one zinc atom on an unsupported 1H-phase MoTe2 monolayer with one tellurium vacancy on the upper side (deposited from above, final relaxed position) was studied in r2SCAN+rVV10, where its q_Bader(Zn) equals 0.12 e, its m_Hirshfeld(Zn) equals 0.18 μB, its net spin magnetization equals 2 μB and its shortest zinc–molybdenum distance equals 2.62 Å.
One impact of a neutral 25 eV Ar atom on GaN(0001) surface with Cl at three-quarter coverage with respect to the top Ga layer (θ = 0°, impact point 0.1 Å from the topmost atom, Cl, trajectory 0.13 Å from Cl sitting 2.1 Å above the top and 0.40 Å from top-level Ga, T = 0 K, at the instant of maximum force on the projectile) was studied in r2SCAN (remark: not checked against measurements; one trajectory, not a mean), where its potential energy referenced to the undisturbed surface and a distant projectile equals 13.47 eV.
Within HISS, N on O's site in theta-Al2O3 in C2/m (on the O site with 4 Al neighbours at a mean 1.93 Å, net spin 1 μB at charge 0 and 0 μB at charge -1, in a metastable form at charge 0) (remark: such values missed their lab check) is found to have a vertical PL energy, conduction band electron captured by the defect at q = 0 of 3.33 eV, a vertical photoionization energy for electron emission from charge state -1 of 6.89 eV, a vertical optical emission energy, defect to valence band, charge -1 before capture of 0.95 eV and a vertical photoionization energy for hole emission from charge state 0 of 4.51 eV.
An O atom (bonded to 3 In and 1 Zn; 3.08 Å from the defect) at an O vacancy (charge +2; the missing O was bonded to 4 In; nearest metals In at 2.3 Å, In at 2.4 Å, In at 2.4 Å, Zn at 2.8 Å and In at 3.3 Å) in amorphous In-Ga-Zn-O (In:Ga:Zn = 1:1:2) was studied in LAK on r2SCAN geometries (remark: such values missed their lab check; a learned potential made the glass; includes a lasting rearrangement of the glass), where its ¹⁷O QCC (C_Q) equals 2.67 MHz.
a free-standing (100) film of 6 cation layers cut from polar orthorhombic (Pca21) HfO2 (polar axis c, with 1 × (O replaced by 2 Cl) on each face per 25 Å² cell) was studied in HSE06 on r2SCAN+rVV10 geometries (remark: not checked against measurements; the bare film is only metastable), where its E_sub per substitution of 2 Cl for one O on the pristine slab, using HCl and producing H2O (negative when energetically favoured) equals -0.660 eV and its ΔIP vs. bare film (bulk VBM reference, mean of both surfaces) equals 0.60 eV.
K substituting for Bi in rhombohedral bismuth(III) telluride was studied in DD-RSH-CAM, where its shortest K–Te separation, defect charge -2 equals 3.33 Å and its displacement of K from the lattice site in charge state -2 equals 0.03 Å.
Within HISS + transition-state theory with a kT/h prefactor, near-interface trivalent silicon (two Si back bonds, one O back bond), Al2O3 on Si(001) (0.6 Å into the Si from interface 1, the upper (001) face of Si against Al2O3, total charge 0, reaction: Si-H + NH3 → Si-NH2 + H2) (remark: one path at one site in one model; the bonds that change differ from those named; not checked against measurements) is found to have a log10(k_f/s⁻¹) with zero-point energy correction at 125 °C of -1.2 and a log10(k_f/s⁻¹) with zero-point energy correction at 400 °C of 4.8.
Within rev-vdW-DF2 on r2SCAN+rVV10 geometries, one F atom on free-standing monolayer h-BN, 21.8° tilt grain boundary (pentagons and heptagons, N–N bonds) (site reached on arriving from above, the relaxed defect's two sides being inequivalent and one designated upper) is found to have a total magnetic moment μ_tot (spin contribution) of 1 μB.
Within optB86b-vdW on r2SCAN geometries, Cd diffusing interstitially in titanium monosilicide in Pnma, no. 62 (axes b < c < a) (remark: not checked against measurements) is found to have a barrier to long-range 3D migration of 2.20 eV, a dissolution energy of Cd at the rate-limiting saddle point (reference: bulk cadmium) of 7.79 eV, an energy of the true interstitial relative to the lowest-energy configuration, in which it occupies a host site of 0.98 eV and a direct interstitial hopping barrier (no intermediate substitutional configuration) of 1.28 eV.
Within rev-vdW-DF2, the reaction Ti(CH3)2* + H* → Ti(CH3)* + CH4* on Si/Ti-terminated C54-TiSi2(131) (axes a < b < c) (remark: the saddle is only one stage's, and another may be higher; DFT didn't follow the whole path) is found to have a stretched Ti-C bond length in the TS geometry (bond breaking) of 2.41 Å, a C-H bond length in the transition state (forming bond) of 1.48 Å, a ν_imag of the transition state (magnitude, slab frozen) of 1120 cm^-1, a net adsorbate charge at the transition state from Bader analysis of 0.17 e and a ZPVE correction to the forward barrier height of -0.02 eV.
Mg solute at the Σ9 (114)[1-10] STGB in fcc Ir (substitutional solute on the Ir site, 0.8 atoms nm⁻²) was studied in PBEsol + Landauer transport (remark: the same calculation in r2SCAN missed its lab check on pure metals' clean boundaries; a lower structure may exist; may not be converged), where its Δγ_GB (specific resistance change from the clean GB) equals 0.035 fΩ m², its specific resistance equals 0.578 fΩ m², its mean electron reflectance equals 54.4 % and its Landauer conductance per unit area equals 0.9404 ×10¹⁵ S/m².
F on O's site next to N on O's site in monoclinic ZrO2 in P21/c (charge +1, spin 1/2, on the O site with 3 Zr at a mean 2.09 Å and the O site with 3 Zr at a mean 2.09 Å, about C1 symmetry, nucleus: Zr with 5 O at 2.05 to 2.22 Å, 1 N at 2.13 Å and 1 F at 2.35 Å, 2.13 Å from the atom with the most spin) was studied in r2SCAN on HSE06 geometries (remark: this charge is never the stable one; the isotropic part lacks core polarization; in a test radical the isotropic part was over 25% off the all-electron value), where its axial hyperfine parameter b of ⁹¹Zr (defined by A∥ = a + 2b) equals -0.69 MHz.
Within LAK with a full core hole on r2SCAN geometries, the mean spectrum of 8 random O atoms in amorphous In-Ga-Zn-O (In:Ga:Zn = 3:2:1) (undefected host, quenched structure no. 8, broadening width 1 eV, energies corrected to reproduce the experimental peak in ZnO) (remark: such values missed their lab check; a learned potential made the glass) is found to have an O K-edge absorption threshold (taken at a cross-section of 0.25 Mb) of 532.08 eV, a centre of gravity of the oxygen K-edge X-ray absorption spectrum over 528–548 eV of 538.61 eV, an energy position of peak 1 of 2 in the O K-edge X-ray absorption near-edge structure of 534.5 eV and an energy of the 2nd of 2 maxima in the oxygen K-edge X-ray absorption spectrum of 537.6 eV.
An O atom (bonded to 1 In and 2 Zn; to 1 In and 3 Zn without the defect; 3.45 Å from the defect) at interstitial H (charge +1; as a hydroxyl; nearest metals Zn at 2.3 Å, In at 2.7 Å, Zn at 2.8 Å, In at 2.9 Å and Zn at 3.0 Å) in amorphous In-Zn-O with In:Zn = 1:2 was studied in HSE06 on r2SCAN geometries (remark: such values missed their lab check; a learned potential made the glass; includes a lasting rearrangement of the glass), where its ¹⁷O QCC (C_Q) equals 5.06 MHz.
A surface Mo atom (bonded to H and 10 Mo; level with the adsorbate-free surface's top heavy atom; one of 2 alike) beside reacted AlH3(NMe3) (split into C3H11AlN (on Mo) and H (on Mo)) on clean Mo(110) (θ = 0.89 nm⁻²) was studied in RPBE ΔSCF on r2SCAN+rVV10 geometries (remark: its lab check passed, but had no case like this; other products may be lower), where its binding energy of the Mo 3d5/2 photoemission line (zero at the Fermi level, calibrated using one measured line) equals 227.71 eV and its Mo 3d5/2 binding energy shift relative to the substrate peak equals -0.19 eV.
Within rev-vdW-DF2, a layer of F atoms adsorbed on the Cu(111) surface (5.9 at./nm² of F) (remark: this method missed its lab check on pure metals) is found to have an E_ads per F atom vs. gas-phase HF − ½ H2, negative when exothermic of -0.25 eV.
Within HISS, interstitial-type O defect near the boundary of non-crystalline ZrO2 on non-crystalline SiO2 (0.8 Å from interface 1 in a-ZrO2, bonded to 2 O for q = +2 and to 3 Zr for q = -2) (remark: one site in one model; the defect moves or rebonds away from this site; not converged with the cell's size; its depth differs with its charge; the same calculation in HSE06 missed its lab check) is found to have an E_t − E_v (+2/0), a-ZrO2 of 1.82 eV and an E_t − E_v (0/-2), a-ZrO2 of 2.23 eV.
Within r2SCAN, Pmc2₁ MgZnO2 with an Ga-for-Mg substitution level of 3.12% (6.6×10²⁰ cm⁻³) (ordered-alloy model without spin-orbit coupling, periodic arrangement of neutral dopant atoms, undoped bulk r2SCAN cell dimensions) (remark: not checked against measurements) is found to have an impurity potential seen by electrons 0.78 eV from E_C at a crystal momentum transfer of 0.56 Å⁻¹ (rms matrix element × V_cell) of 110 eV Å³.
the solution-phase reaction CH3C(O)OOH + Si(OH)3(Si(GeH3)(SiH3)2) → CH3COOH + Si(OH)3(OSi(GeH3)(SiH3)2) (solvent: water) (solutes in molecular (undissociated) form, 1 M in pure water, implicit solvation only) was studied in LC-ωPBE-D3(BJ)/SMD//B3LYP-D4 (remark: checked against only a few measurements), where its free-energy change ΔG from reactants to products at 25 °C equals -505.7 kJ/mol.
Within RPBE//rev-vdW-DF2, the reaction NiCp(NO)* → Ni(cyclo[CCHCHCHCH])(NO)* + H* on Si-terminated NiSi2(111) precovered with 2.6 N(CH3)2 per nm² (1.15 nm² surface supercell) (remark: the barrier may be too low, as DFT didn't follow the whole path; the reactant is unbound in this method, so this means little) is found to have an E_TS − E_IS, with the adsorbed reactant as initial state of 1.83 eV.
Within HSE06 on r2SCAN geometries, a single interstitial Ta atom in a-Si3N4 (charge state +1, E_F at midgap, averaged over the lowest-energy site of each cell) (remark: not checked against measurements; a learned potential made the glass; the guest binds to a flaw of the glass in some cells) is found to have a solution energy (atomic Ta reference) of -6.37 eV.
S substituting for Si in 4H-carborundum in P63mc, no. 186 (4H polytype, charge +2, C3v symmetry, local vibrational mode: the highest of 3, mostly of atoms other than the defect's S, in a phonon gap) was studied in r2SCAN (remark: its lab check passed, but had no case like this), where its harm. freq. equals 695 cm^-1 and its harmonic wavenumber for ¹²C → ¹³C isotopic substitution at a site 1.80 Å from the S atom of the defect equals 691 cm^-1.
Within PBE0-D3(BJ)/SMD//B3LYP-D4, Ge-Si bond oxidation in an aqueous medium with ClO⁻ as the oxidant (SiGe represented by a Ge(SiH3)2(OH)-SiH3 cluster) (concerted oxidation pathway, an alternative to the lowest one located, 3 additional explicit waters, etchant concentration 1 mol/L) (remark: this method missed its lab check; only the oxidant's O transfer was searched, and its Cl transfer may be much faster; ωB97M-V's barriers for Ge and SiGe are far above those from measured etch rates) is found to have a maximum Gibbs energy rise from the reactants or any minimum to a later transition state at 25 °C of 44.3 kJ/mol.
Within HSE06-D3(BJ) on r2SCAN+rVV10 geometries, one B atom on free-standing pristine monolayer 1H-WSe2 (remark: barely checked against measurements; a lower site may be missing) is found to have an energy required to remove the atom from its most stable site to the free-atom state of 3.60 eV.